Simulation summary

[PBE0-D3(BJ)] gaseous B(CF3)Cl2: B-C distance (centre to ligand) = 1.617 Å, B-Cl distance (centre to ligand) = 1.723 Å, intrinsic atomic orbital charge on the central B = 0.16 e, Bader charge on the central B = 2.04 e
[detailed balance with unit sticking on rev-vdW-DF2] Si2H6 adsorbed on Ni-terminated δ-Ni2Si(100) (axes b < a < c) (remark: this method missed its lab check on binding energies): log10 of the desorption rate constant in s⁻¹ (200 °C) = -14.2, log10 of the desorption rate constant in s⁻¹ (300 °C) = -8.6, log10 of the desorption rate constant in s⁻¹ (400 °C) = -4.7
[DFT (r2SCAN)] HfZrO4 in Pc, C on O's site next to interstitial H, polar orthorhombic phase, Hf and Zr in alternate (001) planes, charge +1, on the O site with 2 Zr at 2.04 to 2.16 Å and 1 Hf at 2.13 Å: Bader charge of O (one atom 1.8 Å from the defect's centre) = -1.20 e, Bader charge of Zr (one atom 2.3 Å from the defect's centre) = 2.49 e, Bader charge of O (one atom 2.4 Å from the defect's centre) = -1.33 e, Bader charge of Hf (one atom 2.4 Å from the defect's centre) = 2.56 e, Bader charge of O (mean over 2 atoms 2.6 Å from the defect's centre) = -1.33 e, Bader charge of O (one atom 2.7 Å from the defect's centre) = -1.34 e
[a mean-field microkinetic model on r2SCAN+rVV10//rev-vdW-DF2 (worse than guessing on published processes)] Ir(CH2CHCH2)3/(CH3)2NNH2 thermal ALD process for Ir on Ir(111), doses: 10 Pa for 2 s then 100 Pa for 10 s, with 5 s purges (remark: this model missed its lab check; the precursor already loosens a ligand as it lands; the model has no sink for the precursor's carbon, so any that stays limits growth; unlimited, CVD-like growth from an endless supply of gas, with solid C favoured): net Ir growth per cycle (400 °C) = 3.8 atoms/nm²